Computed values

Crystal	Space group	Method	V/N [A^3/atom]
Hf2AgIn	P4/mmm	r²SCAN-L	20.4